First-principles data

Ba$_2$CdO$_6$U (space group Fm$\bar{3}$m) | PBEsol | volume per atom 15.9 Å³/atom
CoNi$_3$Se$_4$ (space group P$\bar{4}$3m) | PBEsol | isotropic aggregate V$_P$ 3.459 km/s | transverse elastic wave velocity in the polycrystal 1.784 km/s | θ$_D$ from the mean sound velocity 228.2 K
MgPb$_3$SSe$_2$Te (space group C2/m) | PBEsol | volume per atom 27.0 Å³/atom
AsBi$_2$NNi$_6$ (space group Fm$\bar{3}$m) | PBEsol | theoretical band gap 0.00 eV
AsCaO$_3$ (space group R$\bar{3}$) | r2SCAN | ρ$_{calc}$ 4.697 g cm⁻³ | mean nearest-neighbor separation 1.976 Å | lattice parameter a 5.519 Å | c-axis lattice parameter 13.11 Å | average of the 6 shortest interatomic distances from the As site 1.979 Å
Nb2Rh3 (space group I4/mmm) | PBEsol | E$_f$ -0.36 eV per atom
CrRh$_4$ (space group I4/m) | WC | electronic DOS in a window of about ±0.2 eV centered on the Fermi energy 1.118 states/eV per atom | spin polarization around the Fermi energy 16.87 % | largest on-site spin moment 1.842 μB
ZrPt6Ag (space group P4/mmm) | N12-SX | theoretical band gap 0.00 eV
ordered Cd$_{0.4}$Hg$_{0.2}$Zn$_{0.4}$Te (space group R3m), ordered R3m structure with 40% unlike-atom pairs | PBEsol | E − E(R3m order, 20% unlike pairs) -0.756 meV/atom
ordered Rb$_2$Na$_{0.5}$Li$_{0.5}$BP$_2$ (space group Cm), fixed K$_4$NaLiB$_2$P$_4$ cell | r2SCAN | lowest photon energy hν with α ≥ 10 μm⁻¹ 2.573 eV | R at 589 nm 21.14 % | index of refraction at 589 nm 2.702 | k at 589 nm 0.000 | index of refraction at 193 nm 1.673 | k at 193 nm 1.093
ordered Hf$_{0.25}$Zr$_{0.25}$Ti$_{0.5}$SSe (space group C2/m) | HISS | theoretical band gap 0.82 eV
Fe$_3$MnNiPd$_3$ (space group Pmm2), under 2 GPa | PBEsol | electronic DOS in a window of about ±0.2 eV centered on the Fermi energy 0.698 states/eV per atom | spin polarization around the Fermi energy -52.88 % | largest on-site spin moment 3.393 μB
KO$_3$Ru (space group P2$_1$/c), +1% biaxial strain in (001), no Poisson relaxation | PBEsol (remark: doubtful: two programs disagree under PBEsol) | largest on-site spin moment 0.457 μB | energy relative to the unstrained structure 2.577 meV/atom
Mn3Pd4In (space group I4/mmm) | PET-OMat-S (machine-learned potential) (remark: not the ground state; without LO-TO splitting) | highest optical phonon frequency at Γ 221 cm⁻¹
Ba$_2$CoO$_6$Os (space group I4/mmm) | PET-OMat-S (machine-learned potential) (remark: not the ground state) | volume per atom 13.6 Å³/atom
CClN (space group I4mm), under 4 GPa | HSE06+BSE | electron–hole binding energy of the lowest direct excitonic state 2.149 eV | lowest dipole-allowed exciton energy 5.280 eV | refractive index at λ = 589 nm from the Bethe–Salpeter equation 1.797
HgMnSeTe (space group P$\bar{4}$m2) | PET-OMat-S (machine-learned potential) (remark: not the ground state) | isotropic shear modulus μ (Hill approximation) 12.35 GPa | Hill-averaged Young's modulus 33.59 GPa | c$_{11}$ 62.06 GPa | c$_{12}$ 24.82 GPa | c$_{13}$ 35.33 GPa | c$_{33}$ 46.00 GPa
KNbO3 (space group Pm-3m), at 12 GPa | HSE06 | theoretical E$_g$ (direct) 3.692 eV
K4In4As3P (space group P1) | MACE-MPA-0 (machine-learned potential) | E$_f$ -0.42 eV per atom
Ag$_3$Au$_3$La$_2$Sr (space group P$\bar{6}$2m) | HSE06 | theoretical band gap 0.00 eV
ZnAlPSe (space group R3m) | HSE06 | E$_f$ -0.78 eV per atom
CFe$_2$NiZn (space group P4/mmm), ferromagnetic alignment | r2SCAN | electronic DOS in a window of about ±0.4 eV centered on the Fermi energy 0.561 states/eV per atom | spin polarization around the Fermi energy -44.03 % | largest on-site spin moment 2.334 μB
C$_8$O$_4$Te$_2$ (space group Pnnm) | rVV10 | lowest optical phonon frequency at Γ (imaginary shown as negative) 20.07 cm⁻¹
PbSnTe$_2$ (space group P4/mmm) | SevenNet-l3i5 (machine-learned potential) | volume per atom 34.2 Å³/atom
Cl$_2$Ge$_2$O$_2$Zn (space group C2/m) | rev-vdW-DF2 | conduction-band effective mass 0.59 mₑ
Fe3Co3Pd2 (space group P4mm) | EAM (force field) | c$_{44}$ 107.4 GPa | polycrystalline Poisson's ratio ν (Hill average) 0.368 | isotropic aggregate V$_P$ 5.165 km/s | transverse elastic wave velocity in the polycrystal 2.361 km/s | θ$_D$ from the mean sound velocity 344.0 K
C$_9$Cl$_5$N (space group P$\bar{1}$) | rVV10 | volume per atom 16.9 Å³/atom
La2Sb (space group I4/mmm) | r2SCAN | electronic DOS in a window of about ±0.2 eV centered on the Fermi energy 1.250 states/eV per atom
GeNi$_2$Se$_4$ (space group Fd$\bar{3}$m) | LDA | electronic DOS in a window of about ±0.4 eV centered on the Fermi energy 0.608 states/eV per atom | c$_{11}$ 93.99 GPa | c$_{12}$ 85.25 GPa | c$_{44}$ 35.52 GPa
Nb3Co8Pt (space group P3m1), at 12 GPa | r2SCAN | lattice parameter a 4.670 Å | c-axis lattice parameter 7.681 Å | ρ$_{calc}$ 10.82 g cm⁻³ | mean nearest-neighbor separation 2.441 Å | distance from platinum to the closest atom in its first coordination shell 2.716 Å | longest Pt bond length in the first coordination shell 2.835 Å
KGaOSe (space group Pmm2) | LDA | electronic DOS in a window of about ±0.2 eV centered on the Fermi energy 0.208 states/eV per atom | Fermi velocity averaged over the Fermi surface 3.838 10⁵ m/s
AgYPo2 (space group R-3m) | PBEsol | isotropic shear modulus μ (Hill approximation) 16.75 GPa | Hill-averaged Young's modulus 45.45 GPa | c$_{11}$ 83.05 GPa | c$_{12}$ 36.07 GPa | c$_{13}$ 41.99 GPa